{"formula": "wurtzite GaN", "sg": "P63mc", "case": "Sb on Ga's site, charge +1, 1 unpaired electron, no free-carrier scattering, averaged over directions", "xc": "r2SCAN + T-matrix and Boltzmann transport", "remark": "this method missed its lab check on dopants that give free carriers; the defect's scattering is probably a little low; leaves out scattering by the defect's spin or reorientation", "critical defect density nc for a 10% loss of lattice thermal conductivity (LTC) at room temperature [cm^-3]": 9e+17, "critical defect density nc for a 50% loss of lattice thermal conductivity (LTC) at room temperature [cm^-3]": 2.7e+19}
{"formula": "clean m-HfO2(001)", "case": "C atom (bonded to 3 H and C; one of 2 alike) of intact adsorbed AlMe2(OiPr), 0.95 nm⁻² coverage", "xc": "PBEsol ΔSCF on r2SCAN+rVV10 geometries", "remark": "not checked against measurements; the surface is metastable, as it has a lower form; at best metastable, as a reacted form is lower; a bond of the surface opens", "C 1s XPS chemical shift vs. C bonded to 3 H and one C in gaseous Me2Al(OiPr) [eV]": -0.21}
{"formula": "monoclinic ZrO2", "sg": "P21/c", "case": "Se on O's site, on the O site with 3 Zr neighbours at a mean 2.09 Å, net spin 1 μB at charge +1 and 0 μB at charge 0", "xc": "DFT (r2SCAN)", "remark": "it has rearranged away from the named sites; one charge is never the lowest (negative U); the host also self-traps holes; such barriers missed their lab check, and real ones can be far lower", "classical activation energy for hole capture at charge 0, from the CC diagram [eV]": 0.08, "Eb (Marcus), hole capture, q = 0 [eV]": 0.03}
{"formula": "amorphous oxide of In and Zn in the atomic ratio 1:3", "case": "Zn atom (bonded to 3 O and 1 H; to 4 O without the defect; 1.78 Å from the defect) at an O vacancy holding one H (charge +1; as H on metal; the missing O was bonded to 1 In and 3 Zn; nearest metals Zn at 2.0 Å, Zn at 2.1 Å, In at 2.4 Å, Zn at 2.8 Å and Zn at 3.4 Å)", "xc": "DFT (r2SCAN)", "remark": "such values missed their lab check; a learned potential made the glass", "⁶⁷Zn C_Q [MHz]": 50.7, "ηQ": 0.23}
{"formula": "SiO2 on strained Si0.75Ge0.25(001) lattice-matched in plane to Si", "case": "Ge vacancy (charge 0; 7.7 Å into the Si0.75Ge0.25 from the interface; nearest its centre are Ge at 2.0 Å, Si at 2.1 Å and Si at 2.1 Å) in a stack", "xc": "PBEsol on HSE06 geometries", "remark": "atoms' shifts narrowly missed their lab check; one small model of the interface; the alloy is an ordered stand-in", "initial-state shift in the 2p binding energy of one germanium atom caused by the defect centered 2.0 Å away [eV]": 0.17, "defect-induced Si 2p BE shift without final-state effects (one atom 2.1 Å from the defect center, lower signed value of the 2 site types there) [eV]": 0.30, "defect-induced initial-state Si 2p binding-energy shift for one atom 2.1 Å from the defect center (higher-valued of 2 site types at that distance) [eV]": 0.46, "initial-state shift in the 2p binding energy of one silicon atom caused by the defect centered 2.2 Å away [eV]": 0.23, "initial-state shift in the 2p binding energy of one silicon atom caused by the defect centered 3.5 Å away [eV]": 0.27, "defect-induced initial-state Si 2p binding-energy shift averaged over 2 atoms 3.6 Å from the defect center [eV]": 0.23}
{"formula": "alpha-Al2O3", "case": "C(Al)-Y(Al) associate, minimum-energy configuration at every charge state", "xc": "hybrid DFT (HSE06)", "remark": "not checked against measurements", "transition level ε(1-/0) measured from the VBM [eV]": 4.89, "linear pressure coefficient of ε(0/-1) − E_VBM [meV/GPa]": 10, "pressure coefficient of EC − ε(0/-1) [meV/GPa]": 41}
{"formula": "monoclinic Ga2O3", "case": "Li(Ga)-Sn(Ga) associate, 0 charge state, spin-1/2, at Ga sites with 6 and 6 O neighbors at average distances of 2.00 and 2.00 Å respectively, near-C1 symmetry", "xc": "r2SCAN on HSE06 geometries", "total net spin on gallium atoms [electrons]": -0.02, "total net spin on lithium atoms [electrons]": 0.00, "total net spin on oxygen atoms [electrons]": 1.02, "total net spin on tin atoms [electrons]": 0.00}
{"formula": "a-InGaZnO4 surface at a coverage of 6.9 OH/nm²", "case": "band of the O-H stretch of weakly hydrogen-bonded OH bonded to two Zn (the lower in wavenumber of 2 such; one mode per cell) at the reacting site before the step O-MoO2Cl* + H2O → O-MoO2(OH)* + HCl (earlier: MoO2Cl2 binds at O-H and loses Cl as HCl), 1.2 nm² supercell", "xc": "r2SCAN+rVV10", "remark": "such values missed their lab check in r2SCAN+rVV10; one small patch, and a learned potential made the glass", "harmonic wavenumber [1/cm]": 3688, "ν̃_harm with H replaced by ²H [1/cm]": 2684}